Compound  Symmetry  Case  Theory  Result
GaScAlN3  Imm2  -  PBE  lattice constant a 3.026 Å; lattice constant b 4.379 Å; lattice constant c 9.035 Å; density 5.096 g/cm³; mean distance to the nearest neighbour 2.085 Å; mean distance from Ga to its 6 nearest neighbours 2.157 Å
6R-TaS2  -  two-dimensional structure, number of layers: 1  PBE+D3(BJ)  cleavage energy 0.55 J/m2